DFT results

crystal; symmetry; system; method; change in volume [%]
ZnGe₄S₅; I4/mmm; at 2 GPa; DFT (PBEsol); -2.869